{"compound": "amorphous SiO₂ film surface with an areal OH density of 4.1/nm²", "system": "reaction O-H* + Ru(acac)3 → O-Ru(acac)2* + Hacac (Ru(acac)3 = tris(acetylacetonato)ruthenium) at a full inhibitor layer of (dimethylamino)trimethylsilane (bound by SiMe3(NMe2) + H* → SiC3H9* + C2H7N; 2.8 per nm²), less one molecule per cell,, 1.45 nm² surface unit cell, gas-phase pressure of 10 Pa", "method": "transition-state theory on rev-vdW-DF2//r²SCAN+rVV10", "remark": "not checked against measurements; crowded by its periodic images; from a constrained structure, not a true saddle; one patch of a glass that a learned potential made; the slab has a lower form; the top may be a constrained point on the way into the layer; with estimated vibrations", "log10 of the net rate per site in s⁻¹ at 150 °C, for this reaction in the absence of competing ones": -21.2, "log10 of the net rate per site in s⁻¹ at 250 °C, for this reaction in the absence of competing ones": -18.1, "log10 of the net rate per site in s⁻¹ at 350 °C, for this reaction in the absence of competing ones": -15.9}